DFT results

decomposition of adsorbed SiICH3 to adsorbed SiCH3 and adsorbed I on silicon-terminated HfSi(210) (indexed with b < c < a) | r2SCAN+rVV10//rev-vdW-DF2 (remark: the same calculation in rev-vdW-DF2 missed its lab check) | transition-state energy relative to the adsorbed reactant: 0.17 eV
the reaction Ru(C6H6)(tmm)* → Ru(tmm)* + C6H6* on Ru(0001) precovered with 7.5 NH per nm², 1.59 nm² cell, tmm: trimethylenemethane | rev-vdW-DF2 (remark: this method missed its lab check on clean surfaces' barriers; the layer has a lower arrangement that the search missed; the path may rise further; only an estimate, as no saddle converged) | transition-state energy relative to the adsorbed reactant: 1.04 eV
the reaction cyclo[CH2CH2CHCHCH2CHCHCH]* → cyclo[CH2CH2CHCHCHCHCHCH]* + H* on Al/Cu-terminated η2-CuAl(001) (axes b < c < a) | RPBE//rev-vdW-DF2 | transition-state energy relative to the adsorbed reactant: 0.89 eV
decomposition of MoCl5* into MoCl4* and Cl* over the Mo/Si-terminated (110) facet of MoSi2 in its tetragonal phase | optB88-vdW//rev-vdW-DF2 (remark: the same calculation in rev-vdW-DF2 missed its lab check) | transition-state energy relative to the adsorbed reactant: 0.39 eV | TS energy vs. gas-phase reactant: -5.34 eV
the reaction cyclo[C(CH3)CH2CH2CH2CH2]* → cyclo[C(CH3)CH2CH2CH2CH]* + H* on Rh(100) | optB88-vdW//rev-vdW-DF2 (remark: the same calculation in rev-vdW-DF2 missed its lab check) | transition-state energy relative to the adsorbed reactant: 0.15 eV
HCl* dissociation to Cl* + H* on Cl-precovered (5.6 nm⁻²) Al-terminated RuAl(100), simulation cell of 1.07 nm² in the surface plane | optB88-vdW//rev-vdW-DF2 (remark: the same calculation in rev-vdW-DF2 missed its lab check on clean surfaces' barriers; an adsorbed state may be short-lived; the search may have missed a lower arrangement of the layer) | transition-state energy relative to the adsorbed reactant: 0.41 eV
HCOOH* → COOH* + H* on EtCp-precovered Ir(111) (1.2 EtCp/nm²), simulation cell of 1.61 nm² in the surface plane | RPBE//rev-vdW-DF2 (remark: the reactant is unbound in this method, so this means little) | transition-state energy relative to the adsorbed reactant: 0.66 eV
the reaction Me-amd* → CH3CNCH3* + CH3N* on Al-terminated Ni2Al3(10-11), Me-amd: N,N'-dimethylacetamidinate | r2SCAN+rVV10//rev-vdW-DF2 (remark: the same calculation in rev-vdW-DF2 missed its lab check) | transition-state energy relative to the adsorbed reactant: 0.67 eV